Calculated properties

Task: estimate the r²SCAN result for an interstitial O atom neighboring a substitutional S dopant in silicon-I (charge +2) (remark: such values missed their lab check; one k-point can split like atoms by about 0.3 eV; the frozen core may make Si's shifts 10 to 20% too large).
Answer: initial-state contribution to the Si 2p XPS binding-energy shift from the pristine crystal, averaged over 2 atoms 3.8 Å from the defect centre 0.29 eV, initial-state Si 2p BE shift vs. pristine bulk (one atom, 4.5 Å from defect center) 0.62 eV, initial-state ΔE$_B$(Si 2p), defective minus perfect crystal, for a single atom 4.7 Å from the defect centre (lower signed value of 2 site types there) 0.29 eV, Si 2p BE(defective) − BE(pristine), initial state only, single atom, higher-valued of 2 kinds of site at 4.7 Å from the defect centre 0.65 eV and initial-state Si 2p BE shift vs. pristine bulk (one atom, 5.1 Å from defect center) 0.57 eV